First-principles data

| Formula | Space group | System | Functional | Remark | Result | experimental value |
|---|---|---|---|---|---|---|
| ScSF | P4/nmm | - | B3PW91 | - | atomic volume 14 Å3/atom | - |
| Ta2NbSbO10 | Pm | +4.5% biaxial strain in the (010) plane | rev-vdW-DF2 | doubtful | conduction-band effective mass 1.32 m_e | - |
| CaAg2O4 | I41/a | - | r2SCAN | - | formation energy from the elements -1.2 eV/atom | - |
| chromium monotelluride (CrTe) | I-4m2 | - | HSE12s | not the ground state | total magnetic moment per atom 0.0 μB/atom | CrTe (P63/mmc): saturation moment per atom 1.25 μB |